Computed values

Nb, dilute limit of P doping / r2SCAN meta-GGA (remark: it replaces Nb) / heat of solution ΔH_sol from the pure element: -1.30 eV / E_sol at the solubility limit: 1.61 eV / ΔV on adding the solute: -6.9 Å³ per solute atom / binding energy E_b of the most strongly bound adjacent solute–vacancy pair: 0.66 eV
Ni3Si (space group Pm-3m, No. 221), dilute limit of Te doping / r2SCAN meta-GGA (remark: it replaces Si; with a chemical potential of -1.75 eV for the replaced atom) / heat of solution ΔH_sol from the pure element: 0.79 eV
TiS (space group P-6m2, No. 187), dilute limit of Se doping / r2SCAN meta-GGA (remark: it replaces S; with a chemical potential of -2.97 eV for the replaced atom) / heat of solution ΔH_sol from the pure element: -2.07 eV
Y7Rh3 (space group P63mc, No. 186), dilute limit of Cu doping / r2SCAN meta-GGA (remark: it replaces Rh; with a chemical potential of -1.79 eV for the replaced atom) / heat of solution ΔH_sol from the pure element: -0.07 eV
HfRhGa (space group P-62m, No. 189), dilute limit of As doping / r2SCAN meta-GGA (remark: it replaces Ga; with a chemical potential of -0.73 eV for the replaced atom) / heat of solution ΔH_sol from the pure element: -1.06 eV
Ni2Ta9S6 (space group P-62m, No. 189), dilute F incorporated on the S sublattice / r2SCAN meta-GGA (remark: with a chemical potential of -2.06 eV for the replaced atom) / heat of solution ΔH_sol from the pure element: -2.50 eV
anti-CdI2-type Ti2O (space group P-3m1, No. 164), dilute limit of Al doping / r2SCAN meta-GGA (remark: it replaces Ti; with a chemical potential of -0.33 eV for the replaced atom) / heat of solution ΔH_sol from the pure element: 0.63 eV
Pd, dilute limit of Fe doping / r2SCAN meta-GGA (remark: it replaces Pd) / heat of solution ΔH_sol from the pure element: -0.91 eV / E_sol at the solubility limit: 0.03 eV / ΔV on adding the solute: -2.4 Å³ per solute atom / impurity magnetic moment: 3.6 μ_B
Sc3PtSi3 (space group Pnma, No. 62), dilute limit of Mo doping / r2SCAN meta-GGA (remark: it replaces Sc; with a chemical potential of -1.75 eV for the replaced atom) / heat of solution ΔH_sol from the pure element: -0.18 eV
Hf5Al3N (space group P63/mcm, No. 193), dilute limit of Si doping / r2SCAN meta-GGA (remark: it replaces Al; with a chemical potential of -0.67 eV for the replaced atom) / heat of solution ΔH_sol from the pure element: -1.72 eV
Ta3S2 (space group Aem2, No. 39), dilute B incorporated on the S sublattice / r2SCAN meta-GGA (remark: with a chemical potential of -2.18 eV for the replaced atom) / heat of solution ΔH_sol from the pure element: 1.89 eV
WFe2P12 (space group Pbcn), dilute Zr solute / r2SCAN meta-GGA (remark: it replaces W; with a chemical potential of -1.56 eV for the replaced atom) / heat of solution ΔH_sol from the pure element: -2.55 eV